DFT results

Compound & Space group & System & Functional & Remark & Result \\
\hline
Al1 Ru1 & Pm-3m & freestanding 0.78 nm (111) film, 9 atomic layers, both faces Al-terminated & r2SCAN & - & relaxed interlayer spacing (layers 1 and 2 from the top) 0.617 Å; relaxed interlayer spacing (layers 2 and 3 from the top) 0.941 Å; relaxed interlayer spacing (layers 3 and 4 from the top) 0.883 Å \\
Ir & Fm-3m & freestanding 0.68 nm (110) film, 5 atomic layers, with 9.5 O atoms/nm² adsorbed in an ordered layer on the top face & r2SCAN & - & relaxed interlayer spacing (layers 1 and 2 from the top) 1.361 Å; relaxed interlayer spacing (layers 2 and 3 from the top) 1.276 Å; relaxed interlayer spacing (layers 3 and 4 from the top) 1.559 Å \\
NiSi & Pnma & free-standing 0.77 nm thick (100) film, 12 atomic layers, both faces Si-terminated and cut 0.87 Å above the next Ni layer, with 5.4 N atoms/nm² adsorbed in an ordered layer on the top face & r2SCAN & partly reconstructed from the ideal cut & relaxed interlayer spacing (layers 1 and 2 from the top) 1.289 Å; relaxed interlayer spacing (layers 2 and 3 from the top) 0.267 Å; relaxed interlayer spacing (layers 3 and 4 from the top) 0.822 Å \\
Co1 Si1 & P2₁3 & freestanding 1.75 nm (100) film, 32 atomic layers, both faces Co/Si-terminated and cut 1.32 Å above the next Co/Si layer & r2SCAN & magnetic here, unlike the bulk, perhaps spuriously & relaxed interlayer spacing (layers 1 and 2 from the top) 0.153 Å; relaxed interlayer spacing (layers 2 and 3 from the top) 1.198 Å; relaxed interlayer spacing (layers 3 and 4 from the top, negative as they have swapped) -0.091 Å \\